Simulation summary

Within r2SCAN+rVV10, the band of the Hf-O stretch of OH bonded to two Hf (one mode per cell) at the reacting site after the step O-H* + MoO2Cl2 → O-MoO2Cl* + HCl on amorphous HfO2 with 6.7 OH per nm² (1.2 nm² cell) (remark: one small patch, and a learned potential made the glass; the product may have lower forms) is found to have a mean length of the stretching bonds of 2.121 Å and a Cartesian force constant between the bond's two atoms (along the bond) of 7.0 eV/Å².
the aqueous cleavage of the Si-Si bond of Si(SiH3)2F-SiH3 (a cluster model of silicon) by water (helped by NH3) (3 further explicit waters, etchant at 1 mol/L, associative path) was studied in ωB97M-V/SMD//B3LYP-D4 (remark: this method missed its lab check), where its electronic energy of the reactant complex relative to the separated reactants equals -43.2 kJ/mol, its electronic energy of the first transition state relative to the separated reactants (Si-O forms and H transfer) equals -27.9 kJ/mol, its electronic energy of the first intermediate relative to the separated reactants (adduct) equals -51.3 kJ/mol, its electronic energy of the second transition state relative to the separated reactants (Si-Si breaks) equals -21.2 kJ/mol, its electronic energy of the second intermediate relative to the separated reactants (with the bond broken and a new group on the center) equals -20.8 kJ/mol and its electronic energy of the third transition state relative to the separated reactants (H transfer) equals -6.5 kJ/mol.
Those unreacted O-H bonds that were held in place (5 per cell) around the step O-H* + SiMe3(NMe2) → O-SiMe3* + HNMe2 on hydroxylated m-ZrO2(-111) with 4.5 bridging OH/nm² (1.3 nm² cell) was studied in finite-field PBEsol (remark: not checked against measurements; the product may have lower forms; each bond is taken as a local mode), where its summed infrared intensity of their stretches (after the step, field normal to the surface) equals 23 km/mol.
The Si(Ge)-V(Ge) complex in Ge-I (net spin 0 μB at charge 0 and 1 μB at charge -1, in a metastable form at charge -1) was studied in DD-r2SCAN (remark: the spin is unsure; the pair isn't bound at some charges; depends on the cell's size), where its transition level above valence band (0/-1) equals 0.20 eV and its transition level below conduction band (0/-1) equals 0.50 eV.
A C(i) center in TiAlN2 (titanium aluminum nitride) [No. 141] (most stable site, C takes a site of N and pushes that atom out, C next to 1 N, host N displaced off the lattice sites) was studied in r2SCAN, where its vibrational energy ħω of C in the fixed host (lowest of three modes) equals 80 meV, its vibrational energy ħω of C in the fixed host (middle of three modes) equals 92 meV and its vibrational energy ħω of C in the fixed host (highest of three modes) equals 134 meV.
the aqueous cleavage of the Ge-Ge bond of Ge(OH)-Ge at a corner of a ten-atom cage cut from germanium and capped with H, as on a (111) face (a cluster model of germanium) by HF (3 further explicit waters, etchant at 1 mol/L, an alternative to the lowest path found, direct path with no adduct) was studied in PBE0-D3(BJ)/SMD//B3LYP-D4 (remark: this method missed its lab check; rough, as a constrained structure stands in for a saddle; ωB97M-V's barriers for Ge and SiGe are far above those from measured etch rates), where its Gibbs energy barrier at 25 °C (largest rise from the reactants or any minimum reached first) equals 135.6 kJ/mol.
Within ωB97M-V/SMD//B3LYP-D4 with 12 explicit outer waters, [Ce(C4H4O6)(OH)(H2O)6](aq) (square antiprismatic, doublet, ligand bound by 1 carboxyl O, protonated at alcohol O ×2; ligand, in any protonation state: L-tartrate) is found to have a total intrinsic atomic orbital charge on the outer waters of -0.03 e.
Within rev-vdW-DF2, an ordered monolayer of the carboxylic acid C13H26O2 (R-COOH → RCOO* + ½ H2, R = dodecyl) on adsorbate-free TiC(100) (3.57 molecules per nm², 1 per cell) is found to have a number of gauche bonds in the tails of 0 per cell, a mean number of bonds to the surface of 2 per molecule and a mean bond length from the molecule's O to the surface's Ti of 2.06 Å.
Within rev-vdW-DF2, the band of the antisymmetric C-H stretch of CH3 bonded to O (mixed with the symmetric C-H stretch of CH3 bonded to C; 2 modes per cell) at the reacting site after the step Si-H* + Hf(MeCp)2Me(OMe) → Si-Hf(MeCp)2(OMe)* + CH4 on Si(100)-(2×1):H with one H bonded to each Si of every dimer (1.2 nm² cell) (remark: not checked against measurements; the product may have lower forms) is found to have an infrared intensity (per cell, field normal to the surface) of 12 km/mol.
Within HSE06 on r2SCAN+rVV10 geometries, Pca2₁ HfO2 with 6.25% Sc on cation sites, compensated by vacancies on 1.56% of O sites ((111) film at 0% biaxial strain, one quasi-random Hf30Sc2O63 cell, uniform polarization reversal through the tetragonal structure) is found to have a calculated band gap (at the transition state) of 5.68 eV.
the saddle point for the gas-phase Nb(OH)3Cl2 + H2O → Nb(OH)4Cl + HCl protonolysis reaction (singlet path, step 1 of 2) was studied in ωB97X-D3(BJ), where its magnitude of the imaginary frequency equals 116 cm-1 and its total Hirshfeld charge on the first reactant's atoms equals -0.10 e.
Within HSE06, Si on Ga's site with added H near the interface of Al2O3 on GaN(0001) (6.1 Å into the GaN from interface 1, the Ga face, (0001), of GaN against Al2O3) (remark: one site in one model; the passivant doesn't stay bonded at the defect; not checked against measurements) is found to have a binding energy (positive if bound) relative to interstitial H 5.1 Å into the GaN (Fermi level at the VBM of GaN) of -0.32 eV and a binding energy (positive if bound) relative to interstitial H 5.1 Å into the GaN (Fermi level at mid-gap of GaN) of -0.32 eV.